{"compound": "Cd2Hg2Te5Zn", "space_group": "I-4m2, #119", "system": "(001) face", "method": "r2SCAN+rVV10", "surface energy γ [J m-2]": 0.23}